We ran r2SCAN+rVV10 on Ba2InBiAs (P21/m) and found that its plasma energy ħω_p is 1.80 eV, its root mean square (RMS) electron velocity on the Fermi surface is 3.29 ×10⁵ m/s, its ρ·λ is 53.0 ×10⁻¹⁶ Ω m², its minimum unscreened plasma frequency is 0.67 eV, its maximum plasma energy ħω_p is 2.43 eV and its resistivity × MFP along the best axis is 31.0 ×10⁻¹⁶ Ω m². We ran r2SCAN on Ag<sub>3</sub>Cr<sub>2</sub>O<sub>8</sub> (Cmce) and found that its plasma energy ħω_p is 0.72 eV, its root mean square (RMS) electron velocity on the Fermi surface is 1.00 ×10⁵ m/s, its ρ·λ is 108 ×10⁻¹⁶ Ω m², its minimum unscreened plasma frequency is 0.29 eV, its maximum plasma energy ħω_p is 1.07 eV and its resistivity × MFP along the best axis is 55.2 ×10⁻¹⁶ Ω m². When Ca<sub>3</sub>MgIn (Cmcm) is calculated with r2SCAN, the plasma energy ħω_p is 3.23 eV, the root mean square (RMS) electron velocity on the Fermi surface is 4.71 ×10⁵ m/s, the ρ·λ is 23.6 ×10⁻¹⁶ Ω m², the minimum unscreened plasma frequency is 3.11 eV, the maximum plasma energy ħω_p is 3.41 eV and the resistivity × MFP along the best axis is 22.8 ×10⁻¹⁶ Ω m². We ran r2SCAN on La<sub>2</sub>Pt<sub>3</sub>AuSn<sub>4</sub> (P-4m2) and found that its plasma energy ħω_p is 4.68 eV, its root mean square (RMS) electron velocity on the Fermi surface is 6.96 ×10⁵ m/s, its ρ·λ is 16.0 ×10⁻¹⁶ Ω m², its minimum unscreened plasma frequency is 3.86 eV, its maximum plasma energy ħω_p is 5.04 eV and its resistivity × MFP along the best axis is 13.9 ×10⁻¹⁶ Ω m². We ran r2SCAN on NbIrAuZn (P4mm) and found that its plasma energy ħω_p is 5.46 eV, its root mean square (RMS) electron velocity on the Fermi surface is 6.40 ×10⁵ m/s, its ρ·λ is 11.2 ×10⁻¹⁶ Ω m², its minimum unscreened plasma frequency is 4.64 eV, its maximum plasma energy ħω_p is 5.83 eV and its resistivity × MFP along the best axis is 9.35 ×10⁻¹⁶ Ω m². When Pd<sub>5</sub>Cu<sub>5</sub>Ag<sub>2</sub> (P-1) is calculated with r2SCAN, the plasma energy ħω_p is 5.67 eV, the root mean square (RMS) electron velocity on the Fermi surface is 7.43 ×10⁵ m/s, the ρ·λ is 11.7 ×10⁻¹⁶ Ω m², the minimum unscreened plasma frequency is 5.26 eV, the maximum plasma energy ħω_p is 5.87 eV and the resistivity × MFP along the best axis is 10.9 ×10⁻¹⁶ Ω m². We ran r2SCAN on BaAu<sub>5</sub>Sn<sub>2</sub> (Immm) and found that its plasma energy ħω_p is 4.50 eV, its root mean square (RMS) electron velocity on the Fermi surface is 7.05 ×10⁵ m/s, its ρ·λ is 18.4 ×10⁻¹⁶ Ω m², its minimum unscreened plasma frequency is 4.01 eV, its maximum plasma energy ħω_p is 4.83 eV and its resistivity × MFP along the best axis is 16.9 ×10⁻¹⁶ Ω m². When RhTe<sub>2</sub> (C2/m) is calculated with r2SCAN, the plasma energy ħω_p is 2.26 eV, the root mean square (RMS) electron velocity on the Fermi surface is 4.75 ×10⁵ m/s, the ρ·λ is 50.0 ×10⁻¹⁶ Ω m², the minimum unscreened plasma frequency is 1.11 eV, the maximum plasma energy ħω_p is 2.84 eV and the resistivity × MFP along the best axis is 34.2 ×10⁻¹⁶ Ω m². We ran r2SCAN on TiMo2C2 (C2/c) and found that its plasma energy ħω_p is 3.72 eV, its root mean square (RMS) electron velocity on the Fermi surface is 3.83 ×10⁵ m/s, its ρ·λ is 14.2 ×10⁻¹⁶ Ω m², its minimum unscreened plasma frequency is 3.34 eV, its maximum plasma energy ħω_p is 4.23 eV and its resistivity × MFP along the best axis is 12.1 ×10⁻¹⁶ Ω m². We ran r2SCAN on Y5S7 (C2/m) and found that its plasma energy ħω_p is 2.14 eV, its root mean square (RMS) electron velocity on the Fermi surface is 5.86 ×10⁵ m/s, its ρ·λ is 64.2 ×10⁻¹⁶ Ω m², its minimum unscreened plasma frequency is 0.94 eV, its maximum plasma energy ħω_p is 3.26 eV and its resistivity × MFP along the best axis is 28.7 ×10⁻¹⁶ Ω m². We ran r2SCAN on TiPd<sub>2</sub>Cu (Pmmn) and found that its plasma energy ħω_p is 4.43 eV, its root mean square (RMS) electron velocity on the Fermi surface is 4.70 ×10⁵ m/s, its ρ·λ is 12.5 ×10⁻¹⁶ Ω m², its minimum unscreened plasma frequency is 3.45 eV, its maximum plasma energy ħω_p is 4.92 eV and its resistivity × MFP along the best axis is 10.3 ×10⁻¹⁶ Ω m². When CrPd2Pt (P4/mmm) is calculated with r2SCAN, the plasma energy ħω_p is 5.17 eV, the root mean square (RMS) electron velocity on the Fermi surface is 3.51 ×10⁵ m/s, the ρ·λ is 7.38 ×10⁻¹⁶ Ω m², the minimum unscreened plasma frequency is 5.06 eV, the maximum plasma energy ħω_p is 5.38 eV and the resistivity × MFP along the best axis is 6.70 ×10⁻¹⁶ Ω m². When CaLaMg<sub>10</sub> (Pmmm) is calculated with r2SCAN, the plasma energy ħω_p is 3.63 eV, the root mean square (RMS) electron velocity on the Fermi surface is 4.92 ×10⁵ m/s, the ρ·λ is 20.3 ×10⁻¹⁶ Ω m², the minimum unscreened plasma frequency is 2.98 eV, the maximum plasma energy ħω_p is 4.40 eV and the resistivity × MFP along the best axis is 14.6 ×10⁻¹⁶ Ω m². When MgTi2Al2 (P4/mbm) is calculated with r2SCAN, the plasma energy ħω_p is 1.94 eV, the root mean square (RMS) electron velocity on the Fermi surface is 1.63 ×10⁵ m/s, the ρ·λ is 23.7 ×10⁻¹⁶ Ω m², the minimum unscreened plasma frequency is 1.55 eV, the maximum plasma energy ħω_p is 2.56 eV and the resistivity × MFP along the best axis is 15.1 ×10⁻¹⁶ Ω m². When Mn<sub>4</sub>AlSnC<sub>2</sub> (P-6m2) is calculated with r2SCAN, the plasma energy ħω_p is 3.22 eV, the root mean square (RMS) electron velocity on the Fermi surface is 3.04 ×10⁵ m/s, the ρ·λ is 18.5 ×10⁻¹⁶ Ω m², the minimum unscreened plasma frequency is 1.26 eV, the maximum plasma energy ħω_p is 3.85 eV and the resistivity × MFP along the best axis is 13.2 ×10⁻¹⁶ Ω m². When LaPt<sub>2</sub>Ga<sub>2</sub> (I4/mmm) is calculated with r2SCAN, the plasma energy ħω_p is 5.71 eV, the root mean square (RMS) electron velocity on the Fermi surface is 6.29 ×10⁵ m/s, the ρ·λ is 9.83 ×10⁻¹⁶ Ω m², the minimum unscreened plasma frequency is 5.68 eV, the maximum plasma energy ħω_p is 5.77 eV and the resistivity × MFP along the best axis is 9.46 ×10⁻¹⁶ Ω m². When ZrTa<sub>3</sub>V<sub>8</sub> (P3m1) is calculated with r2SCAN, the plasma energy ħω_p is 2.50 eV, the root mean square (RMS) electron velocity on the Fermi surface is 1.75 ×10⁵ m/s, the ρ·λ is 15.3 ×10⁻¹⁶ Ω m², the minimum unscreened plasma frequency is 2.35 eV, the maximum plasma energy ħω_p is 2.56 eV and the resistivity × MFP along the best axis is 14.3 ×10⁻¹⁶ Ω m². When Ca2CoO4 (Immm) is calculated with r2SCAN+U, the plasma energy ħω_p is 1.96 eV, the root mean square (RMS) electron velocity on the Fermi surface is 2.57 ×10⁵ m/s, the ρ·λ is 48.6 ×10⁻¹⁶ Ω m², the minimum unscreened plasma frequency is 0.42 eV, the maximum plasma energy ħω_p is 3.31 eV and the resistivity × MFP along the best axis is 19.3 ×10⁻¹⁶ Ω m². We ran r2SCAN on CrB-type YSi and found that its plasma energy ħω_p is 3.83 eV, its root mean square (RMS) electron velocity on the Fermi surface is 5.10 ×10⁵ m/s, its ρ·λ is 17.7 ×10⁻¹⁶ Ω m², its minimum unscreened plasma frequency is 2.09 eV, its maximum plasma energy ħω_p is 5.63 eV and its resistivity × MFP along the best axis is 8.19 ×10⁻¹⁶ Ω m². When Ba<sub>2</sub>IrO<sub>3</sub> (Immm) is calculated with r2SCAN, the plasma energy ħω_p is 3.05 eV, the root mean square (RMS) electron velocity on the Fermi surface is 4.84 ×10⁵ m/s, the ρ·λ is 25.8 ×10⁻¹⁶ Ω m², the minimum unscreened plasma frequency is 0.18 eV, the maximum plasma energy ħω_p is 5.23 eV and the resistivity × MFP along the best axis is 8.79 ×10⁻¹⁶ Ω m². We ran r2SCAN on MgIr (C2/m) and found that its plasma energy ħω_p is 4.04 eV, its root mean square (RMS) electron velocity on the Fermi surface is 5.83 ×10⁵ m/s, its ρ·λ is 19.1 ×10⁻¹⁶ Ω m², its minimum unscreened plasma frequency is 3.20 eV, its maximum plasma energy ħω_p is 5.01 eV and its resistivity × MFP along the best axis is 13.8 ×10⁻¹⁶ Ω m². We ran r2SCAN on FeCo<sub>6</sub>Si<sub>3</sub> (P2<sub>1</sub>/m) and found that its plasma energy ħω_p is 3.87 eV, its root mean square (RMS) electron velocity on the Fermi surface is 5.34 ×10⁵ m/s, its ρ·λ is 20.2 ×10⁻¹⁶ Ω m², its minimum unscreened plasma frequency is 3.29 eV, its maximum plasma energy ħω_p is 4.36 eV and its resistivity × MFP along the best axis is 16.0 ×10⁻¹⁶ Ω m². When Sr<sub>3</sub>Sc<sub>2</sub>Bi<sub>4</sub> (C2/m) is calculated with r2SCAN+rVV10, the plasma energy ħω_p is 1.38 eV, the root mean square (RMS) electron velocity on the Fermi surface is 2.32 ×10⁵ m/s, the ρ·λ is 73.1 ×10⁻¹⁶ Ω m², the minimum unscreened plasma frequency is 0.57 eV, the maximum plasma energy ħω_p is 2.10 eV and the resistivity × MFP along the best axis is 38.6 ×10⁻¹⁶ Ω m². When As<sub>3</sub>Se<sub>2</sub> (R-3m) is calculated with r2SCAN+rVV10, the plasma energy ħω_p is 3.86 eV, the root mean square (RMS) electron velocity on the Fermi surface is 5.67 ×10⁵ m/s, the ρ·λ is 20.1 ×10⁻¹⁶ Ω m², the minimum unscreened plasma frequency is 3.22 eV, the maximum plasma energy ħω_p is 4.14 eV and the resistivity × MFP along the best axis is 17.4 ×10⁻¹⁶ Ω m². We ran r2SCAN on CuAu<sub>2</sub>Zn<sub>6</sub> (C2/m) and found that its plasma energy ħω_p is 7.80 eV, its root mean square (RMS) electron velocity on the Fermi surface is 12.4 ×10⁵ m/s, its ρ·λ is 10.4 ×10⁻¹⁶ Ω m², its minimum unscreened plasma frequency is 7.13 eV, its maximum plasma energy ħω_p is 8.35 eV and its resistivity × MFP along the best axis is 9.31 ×10⁻¹⁶ Ω m². We ran r2SCAN+U on Na2Ni(CO3)(PO4) (P1) and found that its plasma energy ħω_p is 0.78 eV, its root mean square (RMS) electron velocity on the Fermi surface is 1.23 ×10⁵ m/s, its ρ·λ is 116 ×10⁻¹⁶ Ω m², its minimum unscreened plasma frequency is 0.09 eV, its maximum plasma energy ħω_p is 1.32 eV and its resistivity × MFP along the best axis is 42.9 ×10⁻¹⁶ Ω m². When Ca<sub>4</sub>AlSn<sub>3</sub> (Pmm2) is calculated with r2SCAN, the plasma energy ħω_p is 2.32 eV, the root mean square (RMS) electron velocity on the Fermi surface is 4.98 ×10⁵ m/s, the ρ·λ is 48.3 ×10⁻¹⁶ Ω m², the minimum unscreened plasma frequency is 0.92 eV, the maximum plasma energy ħω_p is 3.44 eV and the resistivity × MFP along the best axis is 23.8 ×10⁻¹⁶ Ω m². When Cm6ZrO12 (R-3) is calculated with r2SCAN, the plasma energy ħω_p is 0.64 eV, the root mean square (RMS) electron velocity on the Fermi surface is 0.86 ×10⁵ m/s, the ρ·λ is 110 ×10⁻¹⁶ Ω m², the minimum unscreened plasma frequency is 0.59 eV, the maximum plasma energy ħω_p is 0.67 eV and the resistivity × MFP along the best axis is 105 ×10⁻¹⁶ Ω m². We ran r2SCAN on La2NiPd3Ga2 (P3m1) and found that its plasma energy ħω_p is 4.69 eV, its root mean square (RMS) electron velocity on the Fermi surface is 5.62 ×10⁵ m/s, its ρ·λ is 13.4 ×10⁻¹⁶ Ω m², its minimum unscreened plasma frequency is 3.20 eV, its maximum plasma energy ħω_p is 5.27 eV and its resistivity × MFP along the best axis is 11.1 ×10⁻¹⁶ Ω m². We ran r2SCAN on LaCuZn (P-6m2) and found that its plasma energy ħω_p is 4.78 eV, its root mean square (RMS) electron velocity on the Fermi surface is 4.92 ×10⁵ m/s, its ρ·λ is 12.1 ×10⁻¹⁶ Ω m², its minimum unscreened plasma frequency is 3.73 eV, its maximum plasma energy ħω_p is 5.22 eV and its resistivity × MFP along the best axis is 10.4 ×10⁻¹⁶ Ω m². When La6N5F (C2/m) is calculated with r2SCAN, the plasma energy ħω_p is 3.96 eV, the root mean square (RMS) electron velocity on the Fermi surface is 6.72 ×10⁵ m/s, the ρ·λ is 21.6 ×10⁻¹⁶ Ω m², the minimum unscreened plasma frequency is 3.71 eV, the maximum plasma energy ħω_p is 4.14 eV and the resistivity × MFP along the best axis is 20.2 ×10⁻¹⁶ Ω m². We ran r2SCAN on Ca<sub>2</sub>ScIn<sub>3</sub> (Cmmm) and found that its plasma energy ħω_p is 4.06 eV, its root mean square (RMS) electron velocity on the Fermi surface is 6.04 ×10⁵ m/s, its ρ·λ is 19.2 ×10⁻¹⁶ Ω m², its minimum unscreened plasma frequency is 3.49 eV, its maximum plasma energy ħω_p is 4.59 eV and its resistivity × MFP along the best axis is 15.1 ×10⁻¹⁶ Ω m².